DFT results

Nb2Ti3Ir (space group R-3m) by r2SCAN → D_calc 8.556 g cm⁻³, average nearest-neighbour interatomic distance 2.705 Å, unit-cell parameter a 5.351 Å, lattice constant c 12.25 Å, mean bond length between the Nb site and its 16 nearest neighbours 3.104 Å
Na2N3I (space group P4/mbm) by PBEsol → elastic stiffness constant C33 53.90 GPa, elastic stiffness constant C44 2.79 GPa, Voigt-Reuss-Hill Poisson ratio ν_VRH 0.362
K4OBrI (space group I4mm) by PBEsol → VRH shear modulus G 8.04 GPa, isotropic Young's modulus in the Voigt–Reuss–Hill (VRH) scheme 20.62 GPa, elastic stiffness constant C11 34.79 GPa, elastic stiffness constant C12 5.92 GPa, elastic stiffness constant C13 7.40 GPa
AlIn3Se8 (space group Cm) by PET-OMat-S+D3(BJ) (machine-learned potential) (remark: doubtful: the cell and its end members may not have kept one structure) → formation energy referenced to the C2/m phases of InSe2 and AlSe2 16.80 meV/atom
Ti2MoCu (space group P4/mmm) by EAM (force field) (remark: doubtful: it relaxed to a cell whose proportions differ from the given one's by over 8%; without LO-TO splitting) → highest-frequency Γ mode without LO–TO splitting 250 1/cm
Nb3Ru2Mo2 (space group R-3m) by PBEsol → elastic stiffness constant C33 366.2 GPa, elastic stiffness constant C44 103.3 GPa, Voigt-Reuss-Hill Poisson ratio ν_VRH 0.324, longitudinal sound velocity vl (polycrystalline) 6.090 km s⁻¹, polycrystalline transverse sound velocity 3.110 km s⁻¹, ΘD (elastic) 415.2 K
Ca2Hf3O8 (space group C2/m), sheared by +0.75% between the [100] and [010] axes by HSE06 → calculated E_gap 5.8 eV
strontium disulfide (space group Immm) by RPA@r²SCAN → ΔEf -1.7 eV/atom
YRh (space group P63/mmc) by PBEsol → near-Fermi-level density of states (DOS, window half-width ≈ 0.2 eV) 0.419 states/eV per atom, average electron speed at the Fermi level 4.614 10⁵ m/s, polarization-averaged intraband plasma energy 3.621 eV, unscreened plasma energy in the basal plane 3.613 eV, c-axis Drude plasma frequency 3.636 eV, mean ρ0 × λ over crystal directions 19.52 10⁻¹⁶ Ω m²
Ti3CuAl2 (space group P4/mmm) by EAM (force field) → B0 81 GPa
ZnSb2 (space group I4122) by HSE06 → ΔEf 0.0 eV/atom
Tl2AsF5 (space group I4mm) by HSE06 → ΔEf -2.0 eV/atom